- LaLuTe6, atomically thin sheet: SevenNet-0 (machine-learned potential) (remark: doubtful: the cell and its end members may not have kept one structure) energy of mixing from LaTe3 and LuTe3 as such sheets 4.739 meV/atom